Calculated properties

According to r2SCAN, a Se_S center (next to 1 Sb) in a sheet of SbS2 (on 1 of 20 sublattice sites) has a ΔE_sub of 0.12 eV.